DFT results

r²SCAN ΔSCF predicts that an O atom (of a hydroxyl; neighbours In at 2.20 Å (which has 4 O), In at 2.38 Å (6 O), In at 2.50 Å (5 O); H at 0.982 Å; 0.98 Å from the defect) at interstitial H (charge -1; as a hydroxyl; nearest metals Ga at 2.4 Å, In at 2.6 Å, In at 2.8 Å, Ga at 2.8 Å and In at 2.8 Å) in amorphous InGaZnO4 with a low mass density of 5.53 g cm⁻³ (remark: a learned potential made the glass; the structure isn't a minimum in HSE06; metals trap two of the electrons, and in HSE06 such forms are almost never as stable as charge +1; includes a lasting rearrangement of the glass; without the cell's charged background, about 0.2 eV higher per unit of positive charge) has a core-level O 1s binding-energy shift (relative to its element's mean in the defect-free film) of 0.54 eV.